| crystal | space group | functional | remark | highest phonon wavenumber at q = 0 (without LO–TO splitting) [cm^-1] |
|---|---|---|---|---|
| Fe5Pd7 | C2/m, no. 12 | DFT-PBEsol | without LO-TO splitting | 259 |